DFT results

solid Al(C13H25N2)(Me)2 (C13H25N2 has SMILES CC(=CC(C)=NC(C)(C)C)[N-]C(C)(C)C) (molecular crystal, space group Fdd2, 2 formula units per primitive cell) was studied in rev-vdW-DF2, where its density equals 1.076 g/cm³, its shortest lattice constant equals 8.050 Å, its middle lattice constant equals 17.591 Å and its longest lattice constant equals 23.233 Å.